Computed values

In2LiMg4NaSe8 (space group Pm) was studied in HSE06 (remark: doubtful: it includes the strain energy of another functional's geometry), where its formation energy referenced to the Ama2 phases of NaMg2InSe4 and LiMg2InSe4 equals 4.279 meV per atom.